With PW6B95-D3(BJ)//ωB97X-D3(BJ), we obtain for gaseous CoOCl2 an energy of the sextet relative to the quartet of 23.9 kJ/mol.